DFT results

r²SCAN+rVV10 gives a surface F atom (bonded to 2 Hf; 1.6 Å below the adsorbate-free surface's top heavy atom) beside reacted F2 (split into 2 × F (on Hf)) on amorphous HfO2 with a surface fluorine density of 6.7 nm⁻² (coverage 0.84 per nm²) (remark: one small patch, and a learned potential made the glass; the surface is metastable, as it has a lower form; other products may be lower) an interatomic distance between bonded F and Hf atoms of 2.13 angstrom.